DFT results

rev-vdW-DF2 predicts that a (110)-oriented slab of intermetallic TaNbTc2 (~9 Å thick, outermost Ta replaced by Ti) has a work function of 4.70 eV.